First-principles data

* cubic H₆PdRb₂ [Fm3̄m], (001) biaxial strain, ε = -0.5%: r2SCAN (remark: doubtful) hole mass (harmonic mean over directions) 3.658 m_e
* tetragonal CuMgRbTe₂ [I4̄m2], +2% [110] uniaxial strain: HSE06 (remark: doubtful) hole mass (harmonic mean over directions) 0.603 m_e
* hexagonal CsScTe₂ [P6₃/mmc], at the lattice parameters of RbScTe₂: LDA hole mass (harmonic mean over directions) 0.320 m_e
* trigonal GaN₂Y [P3m1]: LDA hole mass (harmonic mean over directions) 2.056 m_e
* rhombohedral CNNaO [R3m], (0001) biaxial strain, ε = +2.4%: TASK hole mass (harmonic mean over directions) 3.020 m_e
* hexagonal AgBi₂CuO₄ [P6̄m2]: WC hole mass (harmonic mean over directions) 1.602 m_e
* monoclinic BaMg₂O₇Si₂ [C2/c], uniaxial strain ∥ [100]: +2%, transverse dimensions constant: PBEsol hole mass (harmonic mean over directions) 5.602 m_e, energy relative to the unstrained cell 1.393 meV/atom, uniaxial stress, positive in tension 1.624 GPa
* C6H4ClNO [P21], at 1.5 GPa: rVV10 (remark: doubtful) hole mass (harmonic mean over directions) 3.897 m_e
* tetragonal Ac₂AlCrO₆ [P4/mmm]: PBEsol (remark: not the ground state) hole mass (harmonic mean over directions) 1.699 m_e, shear modulus (Hill average) 124.2 GPa, Young's modulus (Hill average) 308.4 GPa, elastic constant C11 368.6 GPa, elastic constant C12 112.5 GPa, elastic constant C13 116.3 GPa
* orthorhombic Au₂PRbSe₄ [I222], (001) biaxial strain, ε = +1.5%: r²SCAN+SOC hole mass (harmonic mean over directions) 0.802 m_e, energy relative to the unstrained cell 1.904 meV/atom, mean in-plane stress, positive in tension 0.678 GPa
* tetragonal AlO₈Ta₂Y [I4̄]: r2SCAN hole mass (harmonic mean over directions) 1.911 m_e
* rhombohedral MgPbSSe [R3̄m]: AM05 hole mass (harmonic mean over directions) 0.258 m_e
* tetragonal CuInMn₂S₄ [I4̄2m]: LDA hole mass (harmonic mean over directions) 1.546 m_e, largest spin moment on one atom 4.488 μB
* orthorhombic ClGaS [Amm2], (001) biaxial strain, ε = +1.5%: rev-vdW-DF2 hole mass (harmonic mean over directions) 1.768 m_e, energy relative to the unstrained cell 1.955 meV/atom, mean in-plane stress, positive in tension 1.013 GPa
* rhombohedral I₆In₂Zr [R3̄]: LAK (remark: doubtful) hole mass (harmonic mean over directions) 0.724 m_e
* cubic Cl₆Cs₂InLi [Fm3̄m], at the lattice parameters of Cs₂LiFeCl₆: optPBE-vdW (remark: doubtful) hole mass (harmonic mean over directions) 1.361 m_e
* monoclinic C₃H₅ClN₂S [P2₁/c]: LDA hole mass (harmonic mean over directions) 5.072 m_e
* monoclinic O₆ThTiZr [Cm], uniaxial strain ∥ [100]: +1.6%, transverse dimensions constant: HSE06 (remark: doubtful) hole mass (harmonic mean over directions) 1.492 m_e
* monoclinic C₂₆H₁₆O₂ [P2₁/c], under 0.5 GPa: rVV10 hole mass (harmonic mean over directions) 1.613 m_e
* triclinic C₃H₆N₁₀O₃ [P1], under 6 GPa: optB88-vdW hole mass (harmonic mean over directions) 1.815 m_e
* tetragonal AgInSe₂ [P4₂/m], +0.5% [100] uniaxial strain: HLE17 hole mass (harmonic mean over directions) 1.687 m_e
* monoclinic C₂N₂O₆S₂ [C2/c], under 1.5 GPa: HSE06+D3(BJ) (remark: doubtful) hole mass (harmonic mean over directions) 7.538 m_e
* C3H7PO2 [P-1], at 1 GPa: LDA hole mass (harmonic mean over directions) 2.143 m_e
* hexagonal Te₂W [P6̄m2], -1.5% (0001) biaxial strain, out-of-plane dimension fixed: rev-vdW-DF2 hole mass (harmonic mean over directions) 0.672 m_e, energy relative to the unstrained cell 6.045 meV/atom, mean in-plane stress, positive in tension -2.512 GPa